Simulation summary

compound & symmetry & system & functional & remark & surface formation energy [J/m²] \\
\hline
Ga₂Rh₂Ge (101̄0) surface & P3̄m1 & 3.6 Å thin film & MACE-MPA-0 (machine-learned potential) & - & 1.3 \\
Al₃Ga₂As₄Sb (010) surface & Imm2 & 4.1 Å thin film & r²SCAN+SOC & doubtful: it includes the strain energy of another functional's geometry & 0.6 \\
Au₂Rb₂SeTe (010) surface & Amm2 & 10.5 Å thin film & PET-MAD-S 1.6 (machine-learned potential) & doubtful: the cells may differ in a second way, such as a distortion that only some of them made, so their differences needn't come from the stated change & 0.2 \\
Zn₆MnMg (010) surface & Amm2 & 8.3 Å thin film & r2SCAN & doubtful: it includes the strain energy of another functional's geometry & 1.0 \\
AlSr₂O₄ (100) surface & I4/mmm & 9.4 Å thin film & SG4 & doubtful: it includes the strain energy of another functional's geometry & 1.0 \\
Co2Hf3Ge4 & C2/m & (010) surface, 6.0 Å film & PET-OMat-S (machine-learned potential) & - & 1.5 \\
Ag7In3 & C2/m & (100) surface, 14.6 Å film & PBEsol & - & 0.9 \\
CaO₂ (100) surface & Pna2₁ & 7.0 Å thin film & PBEsol & - & 1.1 \\